Computed values

| crystal | system | method | mean density of states in a window of roughly ±0.4 eV centred on E$_{F}$ [states/eV per atom] | elastic strain energy [meV per atom] | average in-plane stress (tensile positive) [GPa] |
|---|---|---|---|---|---|
| Ti$_{3}$AlC$_{2}$ MAX phase | biaxially strained by -3% in the (11$\bar{2}$0) plane, cell otherwise fixed | GGA-PBEsol | 0.309 | 31.26 | -14.40 |